(100)-oriented Ge$_{3}$Sb$_{4}$O$_{12}$ surface (I$\bar{4}$3d), terminated by a half layer of Ge over 2 O, from the bulk band edges
functional: HSE06 hybrid DFT
EA: 2.3 eV

(100)-oriented K2NiF4-type MgRb$_{2}$F$_{4}$ surface (I4/mmm), terminated by MgRb2F4 over MgRb2F4, from the bulk band edges
functional: HSE06 hybrid DFT
EA: -0.5 eV

(0001)-oriented Al$_{6}$Ge$_{5}$ surface (R$\bar{3}$c), terminated by Ge over 3 Al, from the bulk band edges
functional: r2SCAN meta-GGA
EA: 4.4 eV

(001)-oriented ZnCd$_{2}$Hg$_{2}$Se$_{5}$ surface (I$\bar{4}$m2), terminated by a half layer of Hg over Se and Hg, from the bulk band edges
functional: r2SCAN+rVV10
EA: 5.1 eV

osmium tetrabromide (OsBr$_{4}$) (Pbca), (010) face, terminated by a half layer of Br over a half layer of Br and Os, from the bulk band edges
functional: HSE06 hybrid DFT
EA: 5.7 eV

(10$\bar{1}$2)-oriented ScLaTeO$_{6}$ surface (P$\bar{3}$1c), terminated by O over 2 O, from the bulk band edges
functional: r2SCAN meta-GGA
EA: 3.2 eV

rubidium peroxide (Rb$_{2}$O$_{2}$) (Immm), (011) face, terminated by Rb over O, from the bulk band edges
functional: r2SCAN meta-GGA
remark: The ionisation energy lies outside the usual range, so it may be wrong
EA: -0.6 eV

(001)-oriented GaInCu$_{2}$Se$_{4}$ surface (I$\bar{4}$2m), terminated by a half layer of Cu over 2 Se, from the bulk band edges
functional: r2SCAN meta-GGA
EA: 4.6 eV